Simulation summary

K2NaCl3 (space group P-3m1, no. 164), Rb atom occupying a K lattice site, 1/8 substitution / PBEsol / lattice constant a 4.254 Å / lattice constant c 10.54 Å / mean distance from the doped site to its 6 nearest neighbours 3.157 Å / change in volume per atom 1.443 %
InAlSbAs (space group Pmm2, No. 25) / PBE / lattice constant a 4.345 Å / lattice constant b 4.392 Å / lattice constant c 6.203 Å / density 4.748 g/cm³ / mean distance to the nearest neighbour 2.615 Å / mean distance from Al to its 4 nearest neighbours 2.611 Å
Al2NP (space group P3m1), C substituting for P, 1 in 9 / PBEsol / lattice constant a 3.409 Å / lattice constant c 5.730 Å / mean distance from the doped site to its 4 nearest neighbours 1.944 Å / change in volume per atom -3.523 %
face-centered cubic ruthenium, Rh_Ru center, 1 in 27 / PBEsol / lattice constant a 3.768 Å / mean distance from the doped site to its 12 nearest neighbours 2.675 Å / change in volume per atom 0.022 %